crystal, space group, functional, remark, result
cobalt germanide Co4Ge5, P-4c2, DFT-r2SCAN, -, V/N 13.7 A^3/atom
Co3Ni2Rh6Be2Al3, P4/mmm, DFT-PBEsol, the magnetic order is undecided, maximum magnetic moment on an individual atom 1.81 μB; magnetisation μ_0M 0.43 T; absolute DOS spin polarization at E_F 46 %; energy by which FM order is favored over the best competing order 1 meV per magnetic atom
thorium manganese aluminum germanide ThMnAlGe, Cmcm, DFT-r2SCAN, -, maximum magnetic moment on an individual atom 3.67 μB; magnetisation μ_0M 0.00 T; absolute DOS spin polarization at E_F 0.00 %; energy by which FM order is favored over the best competing order -21 meV per magnetic atom
bismuth iridium vanadium telluride Bi2IrVTe6, Pm, r2SCAN+rVV10, -, V/N 30.6 A^3/atom
V-Cu-Ga compound V4CuGa3, P-4m2, DFT-r2SCAN, -, energy above the convex hull of competing phases 34 meV per atom; DOS at the Fermi level 0.40 per eV per atom
iron vanadium oxide FeVO3, C2/m, DFT-r2SCAN, -, V/N 10.2 A^3/atom
Mn2Ga6P, P4/mmm, DFT-r2SCAN, -, V/N 21.2 A^3/atom
Nb2SiO7, C2, r2SCAN+rVV10, -, formation energy per atom -2.92 eV per atom
W3CrPt8, Pmmm, DFT-r2SCAN, -, bulk modulus B_0 285 GPa
cobalt silver tin germanide CoAgSnGe2, P21, DFT-r2SCAN, -, maximum magnetic moment on an individual atom 0.92 μB; magnetisation μ_0M 0.03 T; absolute DOS spin polarization at E_F 4 %
Li2Se, C2/m, DFT-r2SCAN, -, magnetization M 0.00 μ_B/atom
mercury molybdenum sulfide HgMoS2, R3m, r2SCAN+rVV10, -, V/N 20.1 A^3/atom
Ti2MoCr, P21/m, DFT-r2SCAN, -, magnetization M 0.00 μ_B/atom
VSe2O6, P4cc, r2SCAN+U+rVV10, -, theoretical density 4.20 g/cc; energy above the convex hull of competing phases 7 meV per atom
LaFeSnO5, P21/c, r2SCAN+U+rVV10, -, V/N 14.7 A^3/atom
(ClOF3)(ClF3), P212121, r2SCAN+rVV10, -, theoretical density 2.46 g/cc; cohesive energy 1.84 eV per atom
CaRu2Si, Pnma, DFT-r2SCAN, -, magnetization M 0.00 μ_B/atom
In3C2F, Pnma, DFT-r2SCAN, -, formation energy per atom -0.03 eV per atom
calcium lanthanum samarium oxide Ca11La3Sm2O14, P4mm, r2SCAN0, -, theoretical density 4.89 g/cc; energy above the convex hull of competing phases 49 meV per atom
hexagonal MnNiGe, -, DFT-r2SCAN, -, computed band gap 0.00 eV
Be-Sn-Bi compound BeSnBi2, P-1, r2SCAN+rVV10, -, V/N 28.3 A^3/atom
magnesium cadmium telluride MgCd2Te3, Cmc21, DFT-HSE06, -, computed band gap 2.13 eV
Pt3CTe, Pc, r2SCAN+rVV10, -, formation energy per atom -0.07 eV per atom
lanthanum scandium hafnium oxide LaScHfO5, C2/m, DFT-r2SCAN, -, theoretical density 6.77 g/cc; energy above the convex hull of competing phases 180 meV per atom; cohesive energy 7.24 eV per atom